First-principles data

1. h-BN in P6₃/mmc, No. 194, B monovacancy (V_B), at the measured lattice, charge -2, spin 1/2, about Cs symmetry, nucleus: B with 3 N at 1.43 to 1.45 Å, 3.78 Å from the atom with the most spin, mean of 2 alike: HSE06 (remark: in a test radical the isotropic part was over 25% off the all-electron value) isotropic ¹¹B hyperfine coupling a 2.02 MHz, axial ¹¹B hyperfine coupling b (A∥ = a + 2b) 0.53 MHz
2. alpha-quartz SiO₂, B-N pair (B_Si–N_O), charge 0, spin 1, about C1 symmetry, nucleus: B with 3 O at 1.42 to 1.43 Å and 1 N at 1.63 Å, part of the defect, 1.63 Å from the atom with the most spin: HSE06 (remark: the ground state is unsure; HSE06, which gave the structure, may spread the hole too far; in a test radical the isotropic part was over 25% off the all-electron value) isotropic ¹¹B hyperfine coupling a -11.8 MHz, axial ¹¹B hyperfine coupling b (A∥ = a + 2b) 2.61 MHz
3. 4H-SiC in P6₃mc, No. 186, B-B pair (B_Si–B_Si), 4H polytype, charge -1, spin 1/2, on the hexagonal site of Si and the hexagonal site of Si, about C1 symmetry, nucleus: B with 3 C at 1.65 to 1.66 Å, part of the defect, 2.5 Å from the atom with the most spin: DD-PBE0 on HSE06 geometries isotropic ¹¹B hyperfine coupling a -2.24 MHz, axial ¹¹B hyperfine coupling b (A∥ = a + 2b) 3.18 MHz, quadrupole coupling eQVzz/h of ¹¹B 3.72 MHz, net spin on the atom (in its Voronoi cell) 0.047 electrons